Computed values

intermetallic VAg2 in P6/mmm / r2SCAN meta-GGA (remark: not the ground state; doubtful) / near-Fermi-level density of states (DOS, window half-width ≈ 0.2 eV): 0.588 states/eV per atom / average Fermi velocity: 2.843 10⁵ m/s / Drude ħω_p (rms average over x, y and z): 3.179 eV / ω_p (basal plane): 1.866 eV / ω_p ∥ c: 4.832 eV / (ρλ)_avg over directions: 20.13 10⁻¹⁶ Ω m²
Cd3SSe2 in Imm2 / Stillinger-Weber (force field) / cell volume per atom: 26.7 Å³/atom